DFT results

Crystal & Symmetry & System & Method & Remark & Result \\
\hline
wurtzite AlN & P63mc & Ca on Al's site, charge -1, no free-carrier scattering, 1e20 defects/cm³ & HSE06 (partly with r²SCAN force constants) + T-matrix and Boltzmann transport & the same calculation in r2SCAN missed its lab check on dopants that give free carriers; the defect's scattering is probably a little low & mean phonon-defect scattering rate (2 THz) 0.84 ns⁻¹; mean phonon-defect scattering rate (3 THz) 7.1 ns⁻¹; mean phonon-defect scattering rate (4 THz) 73 ns⁻¹; mean phonon-defect scattering rate (6 THz) 170 ns⁻¹; mean phonon-defect scattering rate (8 THz) 93 ns⁻¹; mean phonon-defect scattering rate (12 THz) 61 ns⁻¹ \\
gas-phase dissociative ionization e⁻ + TeCl(NHMe) → TeCl⁺ + NHMe + 2 e⁻ & - & - & ωB97M-V//ωB97X-D3(BJ) & not checked against measurements & thermochemical threshold energy at 0 K 11.03 eV \\
wet-etch step in which HCl in water breaks the Si-O bond of the SiO$_{2}$ cluster model SiF$_{3}$-OSi(OH)$_{3}$ & - & with 3 extra water molecules treated explicitly, 1 mol L⁻¹ preassembled etchant, via an associative pathway & ωB97M-V/SMD//B3LYP-D4 & this method missed its lab check & Gibbs energy barrier at 25 °C (largest rise from the reactants or any minimum reached first) 71.5 kJ/mol; log10 of the Eyring rate per bond in s⁻¹ (25 °C, 1 mol/L of preassociated etchant) 0.3 \\
GaN (P63mc) with Sn on 2.78% of the Ga sites (1.2×10²¹ cm⁻³) & - & periodic array of neutral dopants, at the undoped r2SCAN lattice, no spin-orbit coupling & LAK on r²SCAN geometries & not checked against measurements & calculated band gap of the undoped host 2.704 eV \\
clean (110) surface of rutile-phase TiO$_{2}$ following HCl adsorption to a coverage of 2.6 molecules/nm² & - & periodic surface cell, 1.15 nm² in area & r²SCAN+rVV10 & sensitive to the slab's thickness & mean Bader charge (added H bonded to 1 O) 0.62 e; mean H-O bond length (added H bonded to 1 O) 0.973 Å \\
SiO$_{2}$(101) (α-cristobalite) with 4.9 F nm⁻² & - & ligand transfer F* + SiHCl(CH3)2 → Cl* + SiHF(CH3)2, which hands Cl to a top Si atom (originally bonded to 3 O and 1 F), periodic surface cell, 1.63 nm² in area & RPBE//r²SCAN+rVV10 & r2SCAN+rVV10 missed its lab check on barriers & activation barrier (from the adsorbed state) 1.93 eV; transition-state energy (relative to the separated reactants) 2.14 eV; reverse barrier (from the adsorbed products) 1.79 eV; overall barrier (largest rise from any state to a later one, desorption included) 2.14 eV \\
tetragonal TiAl & P4/mmm & free-standing (111) nanofilm (thickness 0.69 nm), 3 atomic layers thick, indices refer to the four-atom unit cell & r2SCAN & not checked against measurements; magnetic here, unlike the bulk, perhaps spuriously & excess energy over the bulk crystal (0 K) 0.498 eV/atom; excess energy per nominal surface area (0 K) 1.72 J/m² \\
Al(N(CH3)2)3 adsorbed on Al-terminated θ-CuAl2(001) & - & - & rev-vdW-DF2 & - & shortest bond from adsorbate Al to surface Al 2.64 Å; shortest bond from adsorbate N to surface Al 2.01 Å; longest Al-N bond length within the adsorbate 1.98 Å; longest C-N bond length within the adsorbate 1.49 Å \\
dissociative attachment of a free electron to TiH$_{2}$Cl (gas phase, products TiH$_{2}$⁻ and Cl) & - & - & CCSD(T)//ωB97X-D3(BJ) & not checked against measurements; a ground state's spin is unsure & thermochemical threshold energy at 0 K 4.25 eV \\
amorphous Si$_{3}$N$_{4}$ surface with 4.3 NH$_{2}$ nm⁻² and 4.3 NH nm⁻² & - & reaction N-H* + Si(nPr)(OMe)3 → N-Si(nPr)(OMe)2* + MeOH (Si(nPr)(OMe)3 = trimethoxy(propyl)silane), 1.16 nm² of surface per supercell & rev-vdW-DF2//r²SCAN+rVV10 & not checked against measurements; its edge-sharing tetrahedra may be unusually reactive; one patch of a glass that a learned potential made; the slab has a lower form & reaction energy (from the separated reactants to the adsorbed products) -0.56 eV; reaction energy (from the separated reactants to the separated products) -0.08 eV; desorption energy of the gaseous product 0.48 eV \\
gas-phase dissociation GeMe3(StBu)⁻ → GeMe2(StBu) + CH3⁻ & - & - & ωB97M-V//ωB97X-D3(BJ) & not checked against measurements; the ion is at best metastable & dissociation energy at 0 K 2.64 eV \\
gaseous c-C4F8O & - & name: octafluorotetrahydrofuran & binary-encounter-Bethe (BEB) theory on Hartree-Fock orbitals with an ωB97M-V threshold & not checked against measurements; its ionization threshold is unsure & total electron-impact ionization cross section at 15 eV 0.103 Å²; total electron-impact ionization cross section at 20 eV 0.636 Å²; total electron-impact ionization cross section at 30 eV 4.09 Å²; total electron-impact ionization cross section at 50 eV 9.06 Å²; total electron-impact ionization cross section at 70 eV 11.5 Å²; total electron-impact ionization cross section at 100 eV 12.9 Å² \\